Simulation summary

According to harmonic transition-state theory on rev-vdW-DF2, H transfer to the surface (SiHCl<sub>3</sub>* → SiCl<sub>3</sub>* + H*) on the Si-terminated (112) slab of tetragonal MoSi<sub>2</sub> with a preadsorbed Cl layer of 8.1 atoms nm⁻² (1.24 nm² cell) (remark: this method missed its lab check on clean surfaces' barriers; the surface itself rearranges; the layer has a lower arrangement that the search missed; the layer rearranges into a higher form than its reference, and a lower one may exist; may include a further rebuilding of the surface; may be too fast, as any rise to the separated fragments isn't counted) has a log10 of the forward rate constant in s⁻¹ (200 °C) of -11.8, a log10 of the forward rate constant in s⁻¹ (300 °C) of -7.6 and a log10 of the forward rate constant in s⁻¹ (400 °C) of -4.7.

At the LAK on r2SCAN geometries level, an O atom (bonded to 1 Ga and 3 Zn; 3.34 Å from the defect) at an O vacancy (charge 0; the missing O was bonded to 1 Ga and 3 Zn; nearest metals Ga at 1.4 Å, Zn at 2.0 Å, Zn at 2.4 Å, Zn at 2.5 Å and Ga at 3.4 Å) in amorphous Ga-Zn oxide (Ga:Zn = 1:2) (remark: such values missed their lab check; a learned potential made the glass; includes a lasting rearrangement of the glass) shows a quadrupole coupling C_Q of ¹⁷O of 2.63 MHz.

According to optB88-vdW//rev-vdW-DF2, AlI<sub>3</sub> on Al/Co-terminated CoAl(110) with 6.6 preadsorbed Cl atoms/nm² (0.91 nm² cell) (remark: the same calculation in rev-vdW-DF2 missed its lab check on clean surfaces; the layer rearranges into a higher form than its reference, and a lower one may exist) has an adsorption energy (negative if bound) of -1.49 eV.

At the r2SCAN with a full core hole level, an O atom (neighbours Zn at 1.92 Å (which has 3 O), Zn at 1.96 Å (4 O), Zn at 2.03 Å (3 O), In at 2.35 Å (5 O); 2.66 Å from the defect) at an O vacancy (charge 0; the missing O was bonded to 1 Ga and 3 Zn; nearest metals Zn at 1.4 Å, Ga at 1.6 Å, Zn at 2.4 Å, Zn at 2.6 Å and Zn at 3.3 Å) in amorphous indium gallium zinc oxide with an atomic ratio of In:Ga:Zn = 1:3:6 (1 eV broadening, energy scale calibrated to ZnO's measured peak) (remark: not checked against measurements; a learned potential made the glass; includes a lasting rearrangement of the glass) shows a peak cross-section of the O K-edge absorption (1st of 3 peaks) of 0.98 Mb, a peak cross-section of the O K-edge absorption (2nd of 3 peaks) of 0.79 Mb and a peak cross-section of the O K-edge absorption (3rd of 3 peaks) of 0.48 Mb.

According to transition-state theory on RPBE with r2SCAN+rVV10's prefactor, one Rh adatom at the A step of Au(111), the step with a square microfacet (remark: the same calculation in r2SCAN+rVV10 missed its lab check on barriers; the adatom is metastable, as it's lower once it enters or rearranges the surface) has a rate per path of hopping along the step's foot (25 °C) of 11 s⁻¹, a rate per path of hopping along the step's foot (100 °C) of 2300 s⁻¹, a rate per path of hopping along the step's foot (250 °C) of 1e+06 s⁻¹ and a rate per path of hopping along the step's foot (400 °C) of 3e+07 s⁻¹.

At the LAK on r2SCAN geometries level, an O atom (bonded to 2 Ga; to 3 Ga without the defect; 2.19 Å from the defect) at interstitial H (charge -1; as a hydroxyl; nearest metals Ga at 2.4 Å, Ga at 2.6 Å, Ga at 2.9 Å, Zn at 3.0 Å and Ga at 3.1 Å) in amorphous Ga-Zn mixed oxide with a molar Ga-to-Zn ratio of 2:1 (remark: such values missed their lab check; a learned potential made the glass; metals trap two of the electrons) shows a quadrupole coupling C_Q of ¹⁷O of -4.75 MHz.

According to DFT-r2SCAN, an O atom (bonded to 2 In and 2 Zn; 3.30 Å from the defect) at interstitial H (charge -1; as a hydroxyl; nearest metals In at 2.6 Å, Zn at 2.6 Å, In at 2.7 Å, Ga at 2.8 Å and Ga at 3.0 Å) in amorphous indium gallium zinc oxide with an atomic ratio of In:Ga:Zn = 3:2:1 (remark: such values missed their lab check; a learned potential made the glass; it may ionize in a larger cell; metals trap two of the electrons, and in HSE06 such forms are almost never as stable as charge +1) has a quadrupole coupling C_Q of ¹⁷O of 3.06 MHz and a field-gradient asymmetry η of 0.42.

According to DFT-HSE06, Rh<sub>Ti</sub> in tetragonal lead(II) titanate has a distance from the Rh atom to its nearest neighbour, O (charge -2) of 2.05 Å, a displacement of the Rh atom from the lattice site (charge -2) of 0.21 Å, a distance from the Rh atom to its nearest neighbour, O (charge -3) of 2.05 Å and a displacement of the Rh atom from the lattice site (charge -3) of 0.26 Å.

According to DFT-r2SCAN, Si<sub>3</sub>Ge (P-4m2) with a substitutional Tl concentration of 7.5×10²⁰/cm³ (6.25% of Ge lattice sites) (ordered alloy, periodic array of neutral dopants, at the undoped r2SCAN lattice, no spin-orbit coupling) (remark: the same calculation in HSE06 missed its lab check) has an optical effective mass along c (undoped host with as many holes in rigid bands) of 0.343 m_e and an optical effective mass perpendicular to c (undoped host with as many holes in rigid bands) of 0.344 m_e.

At the DFT-HSE06 level, W on Hf's site next to a vacancy of Hf in monoclinic HfO2 [P21/c] (net spin 1 μB at charge -1 and 0 μB at charge -2) (remark: one charge is never the lowest (negative U); the host also self-traps holes; such energies were too low in their lab check) shows a vertical photoionization energy (hole release from charge -1) of 3.07 eV.

At the PBE0-D3(BJ) on r2SCAN+rVV10 geometries level, the reaction Si-H + HCl → Si-Cl + H2 of one molecule with one Si-H bond in amorphous SiCN:H with a hydrogen content of 21 at.% (simulation cell Si<sub>46</sub>N<sub>32</sub>C<sub>26</sub>H<sub>28</sub>) (at one 1.5 Å bond picked as typical, with the attacked Si bonded to H at 1.50, C at 1.78, C at 1.82 and C at 1.97 Å, and the leaving H to 1 Si) (remark: barely checked against measurements; the glass is a bond-switching model; other bonds change too; this glass's gap and easiest reactions may be those of defects; probably about 0.2 eV too low, to judge by coupled cluster on molecules) shows a transition-state energy (relative to the free gas and the empty glass) of 0.92 eV and an activation barrier (from the molecule's lowest state beside the bond) of 1.49 eV.

At the rev-vdW-DF2 level, the surface reaction SiHCl<sub>3</sub>* → SiCl<sub>3</sub>* + H* over PtSi(011), Si-terminated, axes b < a < c, with a preadsorbed Cl density of 6.3 per nm² (1.58 nm² cell) (remark: this method missed its lab check on clean surfaces' barriers; the surface itself rearranges) shows an activation barrier from the adsorbed reactant of 1.42 eV and an energy of the transition state relative to the gas-phase reactant of 1.11 eV.

At the DFT-r2SCAN level, Zn migration by the vacancy mechanism in RhAl [Pm-3m] (on Al's site, paired with a vacancy of Al, rich limits set by the pure elements or spontaneous vacancies, ignoring other compounds) (remark: this method missed its lab check; diffusion in real samples may be far faster) shows an activation energy of diffusion with equilibrium vacancies (Rh-rich) of 2.25 eV and an activation energy of diffusion with equilibrium vacancies (Al-rich) of 4.04 eV.

According to r2SCAN+rVV10, the reaction WCl5 → WCl4* + Cl* (dissociative adsorption) on bare Cu(100) (1.01 nm² cell) (remark: this method missed its lab check on barriers) has an activation barrier (from the adsorbed state) of 0.19 eV, a transition-state energy (relative to the separated reactants) of -3.24 eV and a reverse barrier of 0.16 eV.

At the PBEsol ΔSCF on HSE06 geometries level, a Si atom (bonded to 3 O at 1.61 to 1.67 Å and 1 Si at 2.37 Å; 1.1 Å from the defect's centre; 2.1 Å into the amorphous SiO2 from the interface) at an O vacancy (charge -2; 2.0 Å into the amorphous SiO2 from the interface) in a stack of SiO<sub>2</sub>/4H-SiC(11-20) interface (remark: atoms' shifts narrowly missed their lab check; one small model of the interface; its carriers may lie in a trap of the stack's own; the defect has rebonded away from its first site; the frozen core made Si's shifts 12% too large in test molecules; includes this model's interface dipole; not converged with the cell's size) shows a core-level Si 2p binding-energy shift (relative to the mean line inside the 4H-SiC without the defect) of -0.66 eV and an initial-state part of the Si 2p shift (relative to the mean line inside the 4H-SiC without the defect) of -1.51 eV.

At the PBE0-D3(BJ)/SMD//B3LYP-D4 level, the oxidation of the Ge–Si bond in SiGe (modeled as a Ge(SiH<sub>3</sub>)<sub>2</sub>(OH)-SiH<sub>3</sub> cluster) by H<sub>2</sub>O<sub>2</sub> together with F⁻ in aqueous solution (3 further explicit waters, etchant at 1 mol/L, its parts already together, multistep oxidation) (remark: this method missed its lab check; ωB97M-V's barriers for Ge and SiGe are far above those from measured etch rates) shows a Gibbs energy barrier at 25 °C (largest rise from the reactants or any minimum reached first) of 65.2 kJ/mol and a log10 of the Eyring rate per bond in s⁻¹ (25 °C, 1 mol/L of preassociated etchant) of 1.4.